Calculated properties

## H adatom on Ir(111) precovered with 5.0 O atoms per nm², supercell area of 1.61 nm²
r2SCAN+rVV10//rev-vdW-DF2 results
remark: the same calculation in rev-vdW-DF2 missed its lab check on clean surfaces
formation energy (against H2(g)): -0.54 eV